First-principles data

Formula, Space group, Case, Functional, Result
D019 Ti3In, P63/mmc, "Ta substituting for Ti, 1 in 18", HISS, density of states within about 0.4 eV of the Fermi level 0.593 states/eV per atom
Mn2LaBSi2, "P4/mmm, #123", "N replacing B, 1/4 substitution", DFT (LDA), density of states within about 0.4 eV of the Fermi level 0.676 states/eV per atom; spin polarisation near the Fermi level -6.28 %
Sn4Ni2Co, "R-3m, #166", "Al replacing Ni, Al doping level: 12.5%", DFT-PBEsol, density of states within about 0.4 eV of the Fermi level 0.533 states/eV per atom
Au2YMg, "P4/mmm, #123", -, HSE12s, density of states within about 0.4 eV of the Fermi level 0.420 states/eV per atom
gamma′-Co3Ta, -, "W replacing Ta, 1/8 substitution", DFT (LDA), density of states within about 0.4 eV of the Fermi level 1.068 states/eV per atom
NiPdGe, "P4/nmm, #129", "As replacing Ni, 1/8 substitution", DFT-PBEsol, density of states within about 0.4 eV of the Fermi level 0.450 states/eV per atom
Ni3VSe4, "P-43m, #215", "Mn replacing vanadium, 1/4 substitution", AM05, density of states within about 0.4 eV of the Fermi level 0.860 states/eV per atom; spin polarisation near the Fermi level -4.27 %; net spin moment of the cell 3.104 μB; largest spin moment on one atom 1.550 μB
Al3IrHf2, "R-3m, #166", "neutral Hf-on-Ir antisite defect, supercell of 24 atoms", DFT-r2SCAN, density of states within about 0.4 eV of the Fermi level 0.672 states/eV per atom